crystal	symmetry	system	theory	remark	highest zone-center phonon frequency [cm-1]
rhombohedral AlGa$_2$Y$_2$N$_5$	R-3m	cell parameters taken from Y$_2$Sc$_2$AlN$_5$	PET-OMat-S (machine-learned potential)	without LO-TO splitting	607
MnP-type WP	Pnma	+2% biaxial strain in the (010) plane	hybrid DFT (HSE06)	without LO-TO splitting	415
MoCoRh5Pb	Pmmm	-	DFT (PBEsol)	without LO-TO splitting	246
trigonal ordered K$_{0.5}$Na$_{0.5}$ZnSb	P-3m1	-	DFT (PBEsol)	without LO-TO splitting	211
BSi2As	I-42d	at 1.5 GPa	DFT (PBEsol)	without LO-TO splitting	755
CaZr2Ir2	I4/mmm	+3% biaxial strain in the (001) plane, other dimensions held	DFT (r2SCAN)	without LO-TO splitting	219
rhombohedral ordered Mg$_{0.25}$Hg$_{0.25}$Zn$_{0.5}$S	R3m	biaxially strained by +2.4% in the (0001) plane	hybrid DFT (HSE06)	without LO-TO splitting	370
ZnMnF6	R-3	on the lattice of ZnIrF6	MACE-MPA-0 (machine-learned potential)	without LO-TO splitting	548
Hf2Ta2CN3	P4mm	-	PET-OMat-S (machine-learned potential)	without LO-TO splitting	638
orthorhombic ordered In$_{0.5}$Ga$_{0.5}$As$_{0.25}$Sb$_{0.75}$	Pmm2	biaxially strained by +1% in the (100) plane	DFT (PBEsol)	without LO-TO splitting	218
stannite-type InMn$_2$CuSe$_4$	I-42m	-	DFT (r2SCAN)	without LO-TO splitting	226
orthorhombic Rh$_5$Ta$_3$	Cmmm	-	DFT (r2SCAN)	without LO-TO splitting	214
tetragonal AlFe$_6$Ge	P4/mmm	-	MACE-MPA-0 (machine-learned potential)	without LO-TO splitting	327
tetragonal Zn$_2$AuCaSi	I4mm	under uniaxial strain of -2.4% in the [100] direction	DFT (PBEsol)	without LO-TO splitting	342
trigonal CMo$_2$	P-3m1	biaxially strained by +0.75% in the (10-10) plane	hybrid DFT (HSE06)	without LO-TO splitting	632
orthorhombic Hg$_2$KBSe$_2$S$_2$	Pmn2$_1$	cell parameters taken from AgHg$_2$BSe$_2$S$_2$	DFT (r2SCAN)	doubtful: this method may have relaxed the cell to another structure than the given one; without LO-TO splitting	663